Computed values

* electron capture by gaseous Ir(O<sub>2</sub>CH)<sub>2</sub> with loss of O<sub>2</sub>CH and rearrangement of the resulting Ir(O<sub>2</sub>CH)⁻ ion: B2GP-PLYP-D3(BJ)//ωB97X-D3(BJ) (remark: not checked against measurements; a ground state's spin is unsure; spin-contaminated) 0 K thermochemical threshold energy 3.18 eV
* dissociative electron attachment to gas-phase SiHClBrI yielding Br⁻ and SiHClI: ωB97M-V//ωB97X-D3(BJ) (remark: not checked against measurements) 0 K thermochemical threshold energy 0.61 eV
* formation of a rearranged Ga(GeH<sub>3</sub>)Cl⁺ ion via e⁻ + Ga(GeH<sub>3</sub>)Cl<sub>2</sub> → Ga(GeH<sub>3</sub>)Cl⁺ + Cl + 2e⁻ in the gas phase: PBE0-D3(BJ)//ωB97X-D3(BJ) (remark: not checked against measurements) 0 K thermochemical threshold energy 10.60 eV
* gas-phase dissociative ionization e⁻ + c-C3H6 → C3H5 (SMILES [CH]1CC1) + H⁺ + 2 e⁻, parent molecule: cyclopropane: B2GP-PLYP-D3(BJ)//ωB97X-D3(BJ) (remark: this method's mean absolute error is over its lab check's limit) 0 K thermochemical threshold energy 18.11 eV
* the gas-phase dissociative ionization e⁻ + IF4 → IF3⁺ + F + 2 e⁻: CCSD(T)//ωB97X-D3(BJ) (remark: not checked against measurements) 0 K thermochemical threshold energy 12.93 eV
* gas-phase ion-pair formation e⁻ + MeNO2 → CH2NO2⁺ (rearranged) + H⁻ + e⁻, parent molecule: nitromethane: r2SCAN-D4//ωB97X-D3(BJ) (remark: not checked against measurements) 0 K thermochemical threshold energy 12.75 eV
* dissociative ionization of gaseous GaH(NH<sub>3</sub>) into Ga(NH<sub>3</sub>) + H⁺ + 2 e⁻ by electron impact: PBE0-D3(BJ)//ωB97X-D3(BJ) (remark: not checked against measurements) 0 K thermochemical threshold energy 16.35 eV
* gas-phase dissociative ionization e⁻ + BCl2(OPh) → BCl(OPh)⁺ + Cl + 2 e⁻: ωB97M-V//ωB97X-D3(BJ) (remark: not checked against measurements) 0 K thermochemical threshold energy 11.64 eV
* the gas-phase dissociative ionization e⁻ + H3PO4 → HOPO2OH⁺ + H + 2 e⁻, parent molecule: phosphoric acid: ωB97M-V//ωB97X-D3(BJ) (remark: not checked against measurements) 0 K thermochemical threshold energy 15.41 eV
* the gas-phase dissociative ionization e⁻ + MoOCl(NH2) → MoOCl + NH2⁺ + 2 e⁻: r2SCAN-D4//ωB97X-D3(BJ) (remark: not checked against measurements; a ground state's spin is unsure) 0 K thermochemical threshold energy 14.70 eV
* gas-phase ion-pair formation e⁻ + Ru(iPrCp)2 → Ru(iPrCp)⁺ + iPrCp⁻ + e⁻: PBE0-D3(BJ)//ωB97X-D3(BJ) (remark: not checked against measurements) 0 K thermochemical threshold energy 9.73 eV
* gas-phase ion-pair formation e⁻ + MoCp2Cl → MoCp2⁺ + Cl⁻ + e⁻: r2SCAN-D4//ωB97X-D3(BJ) (remark: not checked against measurements) 0 K thermochemical threshold energy 5.83 eV
* electron-induced heterolysis B(SiCl<sub>3</sub>)Cl<sub>2</sub> → BCl<sub>2</sub>⁺ + SiCl<sub>3</sub>⁻ in the gas phase: PBE0-D3(BJ)//ωB97X-D3(BJ) (remark: not checked against measurements) 0 K thermochemical threshold energy 8.24 eV
* gas-phase electron-impact dissociative ionization e + SnH<sub>2</sub>(OH<sub>2</sub>) → SnH(OH<sub>2</sub>)⁺ + H + 2e: ωB97M-V//ωB97X-D3(BJ) (remark: not checked against measurements) 0 K thermochemical threshold energy 8.94 eV
* dissociative ionization of gaseous TaO<sub>2</sub>Cl into TaOCl + O⁺ + 2 e⁻ by electron impact: r2SCAN-D4//ωB97X-D3(BJ) (remark: not checked against measurements; a ground state's spin is unsure; lacks the spin-orbit correction) 0 K thermochemical threshold energy 20.77 eV
* dissociative electron attachment to gas-phase MgI(NH<sub>2</sub>) producing MgI⁻ and NH<sub>2</sub>: PBE0-D3(BJ)//ωB97X-D3(BJ) (remark: not checked against measurements) 0 K thermochemical threshold energy 1.62 eV
* the gas-phase ion-pair formation e⁻ + CuCl(PMe3) → Cu(PMe3)⁺ + Cl⁻ + e⁻: PBE0-D3(BJ)//ωB97X-D3(BJ) (remark: not checked against measurements) 0 K thermochemical threshold energy 6.68 eV
* gas-phase ion-pair formation e⁻ + InMe(NH2) → InMe⁺ + NH2⁻ + e⁻: ωB97M-V//ωB97X-D3(BJ) (remark: not checked against measurements) 0 K thermochemical threshold energy 8.38 eV
* gas-phase electron-impact dissociative ionization e + InBrI → InBr⁺ + I + 2e: ωB97M-V//ωB97X-D3(BJ) (remark: not checked against measurements) 0 K thermochemical threshold energy 10.04 eV
* gas-phase dissociative electron attachment e⁻ + Ir(Me-amd) → Ir + Me-amd⁻, Me-amd: N,N'-dimethylacetamidinato: ωB97M-V//ωB97X-D3(BJ) (remark: not checked against measurements; includes a large, rough spin-orbit shift) 0 K thermochemical threshold energy 1.24 eV
* gas-phase dissociative ionization e⁻ + Hf(EtCp)(NMe2)3 → Hf(EtCp)(NMe2)2 + NMe2⁺ + 2 e⁻: PBE0-D3(BJ)//ωB97X-D3(BJ) (remark: not checked against measurements; a ground state's spin is unsure; the ion is taken intact, though it has a lower isomer) 0 K thermochemical threshold energy 12.38 eV
* the gas-phase dissociative electron attachment e⁻ + ScCl3(NCMe) → ScCl3⁻ + MeCN, NCMe: acetonitrile: r2SCAN-D4//ωB97X-D3(BJ) (remark: not checked against measurements) 0 K thermochemical threshold energy -0.45 eV
* dissociative ionization of gaseous Ge(GeH<sub>3</sub>)Cl<sub>3</sub> into Ge(GeH<sub>3</sub>)Cl<sub>2</sub> + Cl⁺ + 2 e⁻ by electron impact: r2SCAN-D4//ωB97X-D3(BJ) (remark: not checked against measurements) 0 K thermochemical threshold energy 16.81 eV
* the gas-phase dissociative electron attachment e⁻ + CrO → Cr + O⁻: ωB97M-V//ωB97X-D3(BJ) (remark: not checked against measurements; unsure, as CCSD(T) disagrees) 0 K thermochemical threshold energy 2.74 eV
* gas-phase DEA reaction e⁻ + NiS → Ni + S⁻: B2GP-PLYP-D3(BJ)//ωB97X-D3(BJ) (remark: not checked against measurements) 0 K thermochemical threshold energy 1.12 eV
* gas-phase dissociative ionization e⁻ + GeHMe2 → GeHMe⁺ + CH3 + 2 e⁻: ωB97M-V//ωB97X-D3(BJ) (remark: not checked against measurements) 0 K thermochemical threshold energy 10.42 eV
* dissociative electron capture by gaseous HfCl<sub>2</sub>(NH<sub>2</sub>)<sub>2</sub> to give HfCl(NH<sub>2</sub>)<sub>2</sub>⁻ and atomic chlorine: B2GP-PLYP-D3(BJ)//ωB97X-D3(BJ) (remark: not checked against measurements) 0 K thermochemical threshold energy 4.78 eV
* gas-phase electron-impact dissociative ionization e + Si<sub>2</sub>Br<sub>6</sub> → SiBr<sub>3</sub>⁺ + SiBr<sub>3</sub> + 2e, parent molecule: hexabromodisilane: PBE0-D3(BJ)//ωB97X-D3(BJ) (remark: not checked against measurements) 0 K thermochemical threshold energy 10.72 eV
* ion-pair process e⁻ + SnF<sub>2</sub>(NH<sub>2</sub>)<sub>2</sub> → [SnF<sub>2</sub>(NH<sub>2</sub>)]⁻ + [NH<sub>2</sub>]⁺ + e⁻ (gas phase): r2SCAN-D4//ωB97X-D3(BJ) (remark: not checked against measurements) 0 K thermochemical threshold energy 10.82 eV
* gas-phase dissociative electron attachment e⁻ + Mo(NtBu)2Cl2 → Mo(NtBu)2Cl + Cl⁻: ωB97M-V//ωB97X-D3(BJ) (remark: not checked against measurements) 0 K thermochemical threshold energy 0.53 eV
* electron-induced dipolar dissociation (DD) of an isolated Ru(CO) molecule into [CO]⁺ and Ru⁻: PBE0-D3(BJ)//ωB97X-D3(BJ) (remark: not checked against measurements; an atom's spin-orbit lowering may be too small) 0 K thermochemical threshold energy 15.32 eV
* gas-phase ion-pair formation e⁻ + InMe3(OH2) → InMe3⁻ + H2O⁺ + e⁻: B2GP-PLYP-D3(BJ)//ωB97X-D3(BJ) (remark: not checked against measurements) 0 K thermochemical threshold energy 12.66 eV